Simulation summary

Q: What does ωB97X-D3(BJ) give for gaseous Sc(OH)2 (name: dihydroxoscandium)?
A: The net Hirshfeld charge on the Sc atom is 0.56 e, the q_Hirshfeld per OH ligand is -0.28 e, the Hirshfeld N_α − N_β for the Sc atom is 0.96 and the integrated spin density per hydroxyl ligand (Hirshfeld partitioning) is 0.02.

Q: What does ωB97X-D3(BJ) give for gaseous ScCl3(CO)⁻ (doublet, anion of: carbonyltrichloroscandium)?
A: The net Hirshfeld charge on the Sc atom is 0.32 e, the lowest Cl Hirshfeld atomic charge is -0.38 e, the max. Hirshfeld charge on one Cl atom is -0.35 e, the Hirshfeld partial charge on the carbonyl (CO) ligand is -0.23 e, the Hirshfeld N_α − N_β for the Sc atom is 0.38 and the minimum stockholder (Hirshfeld) spin population at an individual Cl atom is 0.01.

Task: estimate the ωB97X-D3(BJ) result for gaseous ScCl2(OiPr)⁺ (doublet, cation of: dichloro(isopropoxo)scandium).
Answer: net Hirshfeld charge on the Sc atom 0.85 e, Hirshfeld charge on each Cl atom -0.15 e, net Hirshfeld charge on the OiPr ligand 0.46 e, Hirshfeld N_α − N_β for the Sc atom 0.01, Hirshfeld spin population on each Cl atom 0.01 and Hirshfeld spin population (N_α − N_β) of the iPrO moiety 0.96

Task: estimate the ωB97X-D3(BJ) result for gaseous ScCl3(OMe2) (name: trichloro(dimethyl ether)scandium).
Answer: net Hirshfeld charge on the Sc atom 0.48 e, Hirshfeld charge on each Cl atom -0.27 e and Hirshfeld charge on the dimethyl ether ligand 0.32 e

Q: What does ωB97X-D3(BJ) give for gaseous ScBr3⁺ (doublet, cation of: scandium tribromide)?
A: The net Hirshfeld charge on the Sc atom is 0.81 e, the lowest Br Hirshfeld atomic charge is -0.04 e, the max. Hirshfeld charge on one Br atom is 0.12 e, the Hirshfeld N_α − N_β for the Sc atom is 0.00, the minimum stockholder (Hirshfeld) spin population at an individual Br atom is 0.01 and the maximum Hirshfeld spin population on a single Br atom is 0.50.

Task: estimate the ωB97X-D3(BJ) result for gaseous ScCl2(OMe) (name: dichloro(methoxo)scandium).
Answer: net Hirshfeld charge on the Sc atom 0.75 e, Hirshfeld charge on each Cl atom -0.28 e and Hirshfeld partial charge on the methoxido ligand -0.20 e

Task: estimate the ωB97X-D3(BJ) result for gaseous ScCl3(AsH3) (name: (arsine)trichloroscandium).
Answer: net Hirshfeld charge on the Sc atom 0.46 e, Hirshfeld charge on each Cl atom -0.26 e and Hirshfeld charge on the arsine ligand 0.32 e

Q: What does ωB97X-D3(BJ) give for gaseous Sc(NH2)3 (name: triamidoscandium)?
A: The net Hirshfeld charge on the Sc atom is 0.76 e and the stockholder (Hirshfeld) charge on each amido group is -0.25 e.

Task: estimate the ωB97X-D3(BJ) result for gaseous ScOBr⁻ (doublet, anion of: bromooxoscandium).
Answer: net Hirshfeld charge on the Sc atom 0.06 e, net Hirshfeld charge on the O atom -0.63 e, net Hirshfeld charge on the Br atom -0.43 e, Hirshfeld N_α − N_β for the Sc atom 0.97, Hirshfeld N_α − N_β for the O atom 0.00 and Hirshfeld N_α − N_β for the Br atom 0.03

Task: estimate the ωB97X-D3(BJ) result for gaseous ScMe2(OH) (name: hydroxodimethylscandium).
Answer: net Hirshfeld charge on the Sc atom 0.82 e, Hirshfeld charge q(CH3) of each methyl ligand -0.28 e and Hirshfeld charge of the hydroxo ligand -0.27 e

Q: What does ωB97X-D3(BJ) give for gaseous ScF (name: scandium monofluoride)?
A: The net Hirshfeld charge on the Sc atom is 0.32 e and the net Hirshfeld charge on the F atom is -0.32 e.

Task: estimate the ωB97X-D3(BJ) result for gaseous ScMe2(OH)⁺ (doublet, cation of: hydroxodimethylscandium).
Answer: net Hirshfeld charge on the Sc atom 0.99 e, least positive q_Hirshfeld on one Me ligand -0.13 e, most positive net charge on a single CH3 ligand from Hirshfeld population analysis 0.30 e, Hirshfeld charge of the hydroxo ligand -0.16 e, Hirshfeld N_α − N_β for the Sc atom 0.16 and lowest spin population on any one methyl ligand from Hirshfeld analysis 0.00